Calculated properties

At the AM05 level, In replacing Ge (In<sub>Ge</sub>) (site 2 of 2) in monoclinic GeSi<sub>7</sub> in Pm, no. 6 (1-in-4 replacement) (remark: doubtful: it includes the strain energy of another functional's geometry) shows an energy of substitution of 1.28 eV.

According to r2SCAN+rVV10, vanadium replacing Nb in monoclinic NbW<sub>3</sub>Te<sub>8</sub> in Pm, no. 6 (1-in-4 replacement) (remark: doubtful: it includes the strain energy of another functional's geometry) has an energy of substitution of 0.50 eV.

According to PBEsol, Cd replacing In (Cd<sub>In</sub>) in hexagonal InAlO<sub>2</sub> in P6<sub>3</sub>/mmc, no. 194 (1-in-8 replacement) (remark: doubtful) has an energy of substitution of 0.54 eV.

According to LDA, N substituting for S (next to 3 Cr) in WCrS2Se2 in P3m1 (1 in 8) (remark: doubtful: it includes the strain energy of another functional's geometry) has an energy of substitution of 1.14 eV.

At the PBEsol level, Cu replacing Li (Cu<sub>Li</sub>) in cubic LiPd<sub>7</sub> in Fm-3m, no. 225 (1-in-4 replacement) (remark: doubtful) shows an energy of substitution of 1.10 eV.

According to SevenNet-0 (machine-learned potential), Au replacing Pt (Au<sub>Pt</sub>) (next to 5 In and 3 Mg) in rhombohedral MgPt<sub>2</sub>In<sub>3</sub> in R3m, no. 160 (1-in-8 replacement) has an energy of substitution of 0.55 eV.

According to PBE, Ga replacing Si (Ga<sub>Si</sub>) in orthorhombic Pd<sub>2</sub>SiGe in Pmc2<sub>1</sub>, no. 26 (1-in-8 replacement) (remark: doubtful: it includes the strain energy of another functional's geometry) has an energy of substitution of -0.51 eV.

At the MACE-MPA-0 (machine-learned potential) level, Si replacing P (Si<sub>P</sub>) in a sheet of Ge<sub>2</sub>PBr (biaxially strained in plane by +2%, doped at 1 in 8) shows an energy of substitution of 0.40 eV.

At the r2SCAN+SOC level, Ta substituting for Ti (site 2 of 2) in Ti4Si3Ge in Fmmm (1 in 16) (remark: doubtful: it includes the strain energy of another functional's geometry) shows an energy of substitution of 0.71 eV.

At the r2SCAN+SOC level, Ag substituting for Cu in CuZnS2 in P3m1 (under +2% of biaxial strain in the (0001) plane, 1 in 9) (remark: doubtful: it includes the strain energy of another functional's geometry) shows an energy of substitution of 0.62 eV.

At the r²SCAN level, Bi substituting for Ti in rock-salt TiC in Fm-3m (1 in 16) (remark: doubtful: it includes the strain energy of another functional's geometry) shows an energy of substitution of 9.49 eV.

According to PBE, Sn substituting for In in Pt5InAs in P4/mmm (1 in 4) has an energy of substitution of 0.35 eV.